Q: What does PBEsol ΔSCF on r2SCAN+rVV10 geometries give for a C atom (in C3H7Cl2Si; bonded to 2 H and 2 C) of reacted Si(nPr)Cl3 (split into C3H7Cl2Si (on O) and Cl (with no bond to the surface)) on amorphous Al₂O₃ surface at a coverage of 7.2 OH per nm² (coverage 0.90 per nm²) (remark: its lab check passed, but had no case like this; one small patch, and a learned potential made the glass; the surface is metastable, as it has a lower form; other products may be lower)?
A: The C 1s binding energy (referenced to the vacuum level of the adsorbate-free surface, calibrated to one measured line) is 290.06 eV.

Q: What does rev-vdW-DF2 give for CH₃N(CH₃)CH₂C(CH₃)O_ads on copper (111)?
A: The longest C-C bond length in the adsorbate is 1.51 Å, the C–O bond length in the adsorbate is 1.23 Å and the longest C-N bond length in the adsorbate is 1.48 Å.

Q: What does optB88-vdW on rev-vdW-DF2 geometries give for an ordered monolayer of the thiol C12H23F3S (R-SH → RS* + ½ H2, R = 12,12,12-trifluorododecyl) on (0001) face of bare ruthenium (3.97 molecules per nm², 1 per cell) (remark: not checked against measurements)?
A: The SAM formation energy per molecule vs the unfunctionalized surface and gas-phase precursor (negative if exothermic) is -3.45 eV.

Q: What does r2SCAN-D4//ωB97X-D3(BJ) give for the gas-phase electron-impact dissociative ionization e + ZrCl(NH₂)₂ → Zr(NH₂)₂⁺ + Cl + 2e (remark: not checked against measurements)?
A: The thermodynamic threshold (T = 0 K) is 11.47 eV.

Q: What does scalar-relativistic PBE0 give for a neutral Al atom interacting with a neutral Os atom in vacuum (lowest electronic state found, relative to the separate atoms) (remark: not checked against measurements)?
A: The energy relative to the separated atoms at R = 0.25 Å is 9274.2 eV, the energy relative to the separated atoms at R = 0.3 Å is 5908.4 eV, the energy relative to the separated atoms at R = 0.35 Å is 3960.5 eV, the energy relative to the separated atoms at R = 0.4 Å is 2759.3 eV, the energy relative to the separated atoms at R = 0.45 Å is 1967.0 eV and the energy relative to the separated atoms at R = 0.5 Å is 1421.6 eV.

Q: What does rev-vdW-DF2 give for a supported Mo_6 cluster on bare α-MoO₃(010) (lowest form found, unreacted with the surface) (remark: the same calculation in r2SCAN+rVV10 missed its lab check; an atom lies within the surface; a larger cell may hold a lower, longer shape; a cluster reacted with the surface in this method; the flat form isn't level)?
A: The −E_form per atom of the adsorbed cluster, relative to isolated adatoms (positive = stable) is 0.23 eV, the reaction energy for cluster(N) → cluster(N−1) + isolated adatom, all adsorbed is -0.37 eV, the energy per atom relative to the bulk metal is 1.10 eV, the cluster binding energy per atom with respect to atoms in vacuum (> 0 if bound) is 5.66 eV, the E_4 + E_2 − EN (adsorbed clusters, N the total number of atoms) is -1.28 eV and the E_3 + E_3 − EN (adsorbed clusters, N the total number of atoms) is -0.93 eV.

Q: What does HSE06 + a hydrogenic model with r2SCAN's band mass give for the Sc_{C} defect in 3C-SiC (remark: less sure for a partly filled d or f shell; not checked against measurements)?
A: The (+1/0) defect level above the top of the valence band is 2.19 eV and the (+1/0) defect level below the bottom of the conduction band is 0.04 eV.

Task: estimate the ωB97M-V//ωB97X-D3(BJ) result for the gas-phase dissociation InMe(OMe)2⁻ → InMe(OMe)⁻ + OCH3 (remark: not checked against measurements).
Answer: 0 K dissociation energy 2.27 eV